{"formula": "α-cristobalite SiO2(101) with 4.9 single silanols per nm²", "case": "band of the symmetric C-H stretch of CH3 bonded to N (one mode per cell) at the reacting site after the step O-HfCl3* + MeNH2 → O-HfCl2(NHMe)* + HCl (earlier: HfCl4 binds at O-H and loses Cl as HCl), 1.6 nm² cell", "xc": "rev-vdW-DF2", "remark": "such values missed their lab check in r2SCAN+rVV10; the product may have lower forms", "harmonic frequency [cm^-1]": 2923}